{"compound": "tetragonal Cu₂KRbC₄", "space_group": "P-4m2, #115", "system": "periodic 1/1 multilayer", "method": "DFT-LDA", "remark": "doubtful: it relaxed to a cell whose proportions differ from the given one's by over 8%", "mean electronic relative permittivity": 4.286, "onset of strong absorption (10 per μm) [eV]": 2.096, "reflectance at 589 nm [%]": 24.91, "refractive index at 589 nm": 2.900, "extinction coefficient at 589 nm": 0.490, "refractive index at 193 nm": 1.591}
{"compound": "orthorhombic TiHfI₅Br", "space_group": "Amm2, #38", "system": "periodic 2/2 multilayer", "method": "rev-vdW-DF2", "mean distance from Hf to its 7 nearest neighbours [Å]": 2.874}